| Crystal | System | Functional | Remark | XPS chemical shift of Ni 2p3/2 vs. Ni bonded to 4 C in Ni(CO)4(g) (adsorbate-free surface work function added) [eV] |
|---|---|---|---|---|
| bare Mo(110) | Ni atom (bonded to 3 C, and to 4 Mo of the surface) of intact adsorbed NiCp2, coverage 0.89 per nm² | PBEsol ΔSCF on r2SCAN+rVV10 geometries | not checked against measurements; partly dissociated, with a bond stretched by over 18%; at best metastable, as a reacted form is lower; less sure for a transition metal in a compound | -4.27 |